Simulation summary

| compound | symmetry | method | remark | net magnetic moment μ [μB per atom] |
|---|---|---|---|---|
| trigonal As3SeTe2 | P-3m1, No. 164 | r²SCAN+D4 | - | 0.00 |
| monoclinic As2Ga2Sr | P2/m, No. 10 | r²SCAN+rVV10 | - | 0.00 |
| rhombohedral BiIn7S48Sc24 | R3, No. 146 | r²SCANh | - | 0.00 |
| BaNi2Zn | Pmma | r²SCAN | - | 0.00 |
| CuMgV2O7 | Cc | r²SCAN | - | 0.00 |
| cubic C4HfZr3 | Pm-3m, No. 221 | PBEsol | - | 0.00 |
| monoclinic CoO7P2Sr | P2_1/c, No. 14 | r²SCAN+U | the magnetic order is undecided | 0.00 |
| tetragonal lanthanum vanadate | - | r²SCAN | - | 0.00 |
| Ta3Ga2 | P4132 | r²SCAN | - | 0.00 |
| weberite strontium pyroantimonate | - | r²SCAN | - | 0.00 |
| orthorhombic Ag2GeHgO4 | Fmm2, No. 42 | r²SCAN | - | 0.00 |
| Zn2SiS4 | I-42m | r²SCAN | - | 0.00 |
| tetragonal Sc2Tc | I4/mmm, No. 139 | PBEsol | - | 0.00 |
| BaGaAlS4 | P4/nbm | r²SCAN+rVV10 | - | 0.00 |
| GaAsO4 | Cmmm | r²SCAN | - | 0.00 |
| orthorhombic Fe3SiZr2 | Cmcm, No. 63 | r²SCAN | - | 0.00 |